Simulation summary

Q: What does r2SCAN on r2SCAN+rVV10 geometries give for a Ti atom (in C6H23HfN6Ti; bonded to 5 N) of the adsorbed product of the step Hf-N-H* + Ti(NMe2)4 → Hf-N-Ti(NMe2)3* + HNMe2 (earlier: HfCl4 binds at N-H and loses Cl as HCl, then NH3 replaces the grafted group's Cl with NH2, releasing HCl (three times)) on (0001) surface of β-Si$_{3}$N$_{4}$ with NH$_{2}$ and NH coverages of 6.0 and 6.0 nm⁻² (surface coverage 0.67 nm⁻²) (remark: the product may have lower forms)?
A: The ground-state Bader charge of Ti is 2.07 e, the Q$_{Bader}$ of Ti (final state, incl. core-hole charge) is 1.79 e and the Bader electrons gained by the adsorbate upon core-hole creation (overestimates the charge transfer) is 0.15.

Q: What does r2SCAN on r2SCAN+rVV10 geometries give for a surface Ti atom (bonded to 6 Si, and to O of the adsorbate; 0.2 Å below the adsorbate-free surface's top heavy atom) beside reacted O2 (split into 2 × O (on Si and Ti)) on clean (001) face of TiSi$_{2}$ in the C54 structure (surface coverage 0.64 nm⁻²) (remark: the thin slab distorts; the surface is metastable, as it has a lower form; other products may be lower)?
A: The ground-state Bader charge of Ti is 1.28 e and the Q$_{Bader}$ of Ti (final state, incl. core-hole charge) is 0.88 e.

Task: estimate the r2SCAN on r2SCAN+rVV10 geometries result for a surface Ti atom (bonded to H and 5 N; 0.1 Å below the adsorbate-free surface's top heavy atom; one of 2 alike) beside intact adsorbed Si2H6 on clean (100)-oriented TiN surface (surface coverage 0.86 nm⁻²).
Answer: ground-state Bader charge of Ti 1.83 e and Q$_{Bader}$ of Ti (final state, incl. core-hole charge) 1.45 e

Q: What does r2SCAN meta-GGA give for $\mathrm{Ti_{i}}$ migration in Ta$_{2}$N (ditantalum nitride) (P$\bar{3}$1m)?
A: The Bader charge on Ti in the most stable configuration is 0.69 e, the Ti magnetic moment in the lowest-energy configuration is 0.0 μB, the relaxation volume in the lowest-energy state is 21.1 Å³, the d$_{min}$(Ti-N) in the lowest-energy configuration is 1.98 Å and the d$_{min}$(Ti-Ta) in the lowest-energy configuration is 2.16 Å.

Q: What does r2SCAN on r2SCAN+rVV10 geometries give for a Ti atom (in I3Ti; bonded to 3 I, and to 2 Ru and 2 Al of the surface) of reacted TiI4 (split into I3Ti (on Al and Ru) and I (on Al and Ru)) on clean (110)-oriented RuAl surface (surface coverage 1.00 nm⁻²) (remark: other products may be lower)?
A: The ground-state Bader charge of Ti is 1.32 e, the Q$_{Bader}$ of Ti (final state, incl. core-hole charge) is 0.94 e and the Bader electrons gained by the adsorbate upon core-hole creation (overestimates the charge transfer) is 1.26.

Q: What does r2SCAN meta-GGA give for a Ti atom (bonded to 5 N at 2.07 to 2.16 Å and 1 O at 2.11 Å; in the electrode's outer plane) in a stack of TiN(001)/a-HfO$_{2}$/TiN(001) MIM structure (remark: one small model of the interface; the stack has a lower, rebuilt form)?
A: The ground-state Bader charge of Ti is 1.94 e.

Task: estimate the r2SCAN meta-GGA result for cleavage through a sheet of Ti on Cu sites in the (111) plane of Cu (Fm-3m) (4.52 Ti per nm² or 1 per 4 primitive cells of the plane, neutral cell, cut between atomic planes 2.06 Å apart, with Ti in the crystal before cleaving).
Answer: Bader charge on Ti 1.34 e, d$_{min}$(Ti-Cu) 2.527 Å and expansion perpendicular to the sheet 0.13 Å

Task: estimate the r2SCAN on r2SCAN+rVV10 geometries result for a Ti atom (in Cl2Ti; bonded to 2 Cl, and to 2 O and Mo of the surface) of reacted TiCl4 (split into Cl2Ti (on Mo and O) and 2 × Cl (on Mo)) on Mo(110) slab with a p(2×1) array of O adatoms in threefold-coordinated hollows (½ monolayer) (surface coverage 0.89 nm⁻²) (remark: other products may be lower).
Answer: ground-state Bader charge of Ti 1.93 e, Q$_{Bader}$ of Ti (final state, incl. core-hole charge) 1.57 e and Bader electrons gained by the adsorbate upon core-hole creation (overestimates the charge transfer) 1.25